α-cristobalite SiO<sub>2</sub>(101) surface with 4.9 single silanol groups per nm², surface O atom (bonded to H and Si, and to Al of the adsorbate; level with the adsorbate-free surface's top heavy atom) beside intact adsorbed AlHMe2, adsorption density 0.61 nm⁻²
functional: HSE06 ΔSCF on r²SCAN+rVV10 geometries
remark: its lab check passed, but had no case like this
O 1s XPS binding energy referred to the vacuum level of the surface before adsorption and calibrated to a single measured peak: 539.88 eV
binding energy offset of the oxygen 1s photoemission peak from the substrate's own peak: 1.93 eV

pristine monoclinic HfO<sub>2</sub>(001), surface O atom (bonded to 2 Hf, and to C of the adsorbate; level with the adsorbate-free surface's top heavy atom) beside intact adsorbed acetic acid, adsorption density 0.95 nm⁻²
functional: HSE06 ΔSCF on r²SCAN+rVV10 geometries
remark: its lab check passed, but had no case like this; the surface is metastable, as it has a lower form; at best metastable, as a reacted form is lower; a bond of the surface opens
O 1s XPS binding energy referred to the vacuum level of the surface before adsorption and calibrated to a single measured peak: 537.34 eV
binding energy offset of the oxygen 1s photoemission peak from the substrate's own peak: 1.30 eV

amorphous Al<sub>2</sub>O<sub>3</sub> with 7.2 OH groups/nm², O atom (bonded to C) of intact adsorbed RuCpEt(CO)2, adsorption density 0.90 nm⁻²
functional: PBEsol ΔSCF on r²SCAN+rVV10 geometries
remark: its lab check passed, but had no case like this; one small patch, and a learned potential made the glass; the surface is metastable, as it has a lower form
O 1s XPS binding energy referred to the vacuum level of the surface before adsorption and calibrated to a single measured peak: 538.72 eV
binding energy offset of the oxygen 1s photoemission peak from the substrate's own peak: 2.68 eV